First-principles data

| crystal | symmetry | system | theory | remark | result |
|---|---|---|---|---|---|
| monoclinic ZrO2 | P21/c | Ge on Zr's site next to Ti on Zr's site, charge +1, spin 1/2, about C1 symmetry, nucleus: Ti with 7 O at 1.84 to 2.44 Å, part of the defect, 2.02 Å from the atom with the most spin | r2SCAN on HSE06 geometries | not checked against measurements; a lower, rearranged state exists; the sign means little, as η is near 1 | nuclear quadrupole coupling constant CQ of ⁴⁷Ti 25.6 MHz |
| beta-Si3N4 | P63/m | B on Si's site next to Ti on Si's site, charge 0, spin 1/2, about Cs symmetry, nucleus: Ti with 4 N at 1.86 to 1.96 Å, part of the defect, 1.96 Å from the atom with the most spin | r2SCAN on HSE06 geometries | not checked against measurements | nuclear quadrupole coupling constant CQ of ⁴⁷Ti 21.2 MHz |
| tetragonal STO | No. 140 | Rh on the Ti site, charge 0, spin 1/2, about C1 symmetry, nucleus: Ti with 6 O at 1.87 to 2.04 Å, 3.95 Å from the atom with the most spin | PBEsol on HSE06 geometries | not checked against measurements; some of the distortion may be the host's own | nuclear quadrupole coupling constant CQ of ⁴⁷Ti 3.61 MHz |
| rutile (titanium dioxide) | - | Ni on the Ti site, charge -1, spin 1/2, about C2h symmetry, nucleus: Ti with 6 O at 1.86 to 2.01 Å, 3.53 Å from the atom with the most spin, mean of 4 alike | HSE06 | not checked against measurements | nuclear quadrupole coupling constant CQ of ⁴⁷Ti -24.4 MHz; nuclear quadrupole coupling asymmetry η 0.44 |
| HfZrO4 | Pc | Ga on Hf's site next to Ti on Hf's site, polar orthorhombic phase, Hf and Zr in alternate (001) planes, charge 0, spin 1/2, about C1 symmetry, nucleus: Ti with 7 O at 1.85 to 2.38 Å, part of the defect, 1.85 Å from the atom with the most spin | HSE06 | not checked against measurements; a lower, rearranged state exists; the sign means little, as η is near 1 | nuclear quadrupole coupling constant CQ of ⁴⁷Ti -41.3 MHz; nuclear quadrupole coupling asymmetry η 0.98 |
| hexagonal La2O3 | P-3m1 | Ti on La's site, charge +2, spin 1/2, about Cs symmetry, nucleus: Ti with 4 O at 1.82 to 1.84 Å, part of the defect, 3.32 Å from the atom with the most spin | r2SCAN on HSE06 geometries | not checked against measurements | nuclear quadrupole coupling constant CQ of ⁴⁷Ti 54.9 MHz |
| 4H-silicon carbide | - | Ti on the Si site neighboring Cl on the C site, 4H polytype, charge 0, spin 1/2, on the quasi-cubic site of C and the quasi-cubic site of Si, about Cs symmetry, nucleus: Ti with 4 C at 1.96 to 2.39 Å, 1 Cl at 2.41 Å and 1 Si at 2.64 Å, part of the defect and with the most spin | r2SCAN on HSE06 geometries | not checked against measurements; the ground state is unsure | nuclear quadrupole coupling constant CQ of ⁴⁷Ti 52.2 MHz |
| w-aluminum nitride | - | Ti on the Al site neighboring Si on the Al site, charge 0, spin 1, about C1 symmetry, nucleus: Ti with 4 N at 2.06 to 2.18 Å, part of the defect and with the most spin | r2SCAN on HSE06 geometries | not checked against measurements | nuclear quadrupole coupling constant CQ of ⁴⁷Ti -11.2 MHz |
| beta-gallium(III) oxide | No. 12 | Zn on the Ga site neighboring Ti on the Ga site, charge +1, spin 1/2, on the Ga site with 4 O at a mean 1.84 Å and the Ga site with 6 O at a mean 2.00 Å, about C1 symmetry, nucleus: Ti with 6 O at 1.81 to 2.14 Å, part of the defect, 4.65 Å from the atom with the most spin | HSE06 | not checked against measurements | nuclear quadrupole coupling constant CQ of ⁴⁷Ti 28.6 MHz; nuclear quadrupole coupling asymmetry η 0.81 |
| m-hafnia | - | Ti on the Hf site neighboring Lu on the Hf site, charge 0, spin 1/2, about C1 symmetry, nucleus: Ti with 7 O at 1.82 to 2.24 Å, part of the defect, 2.08 Å from the atom with the most spin | HSE06 | not checked against measurements | nuclear quadrupole coupling constant CQ of ⁴⁷Ti 21.7 MHz; nuclear quadrupole coupling asymmetry η 0.70 |
| HfSiO4 (hafnium silicate) | No. 141 | vacancy on the O sublattice neighboring Ti on the Hf site, charge +1, spin 1/2, about Cs symmetry, nucleus: Ti with 7 O at 2.02 to 2.50 Å, part of the defect and with the most spin | HSE06 | not checked against measurements | nuclear quadrupole coupling constant CQ of ⁴⁷Ti -36.3 MHz; nuclear quadrupole coupling asymmetry η 0.32 |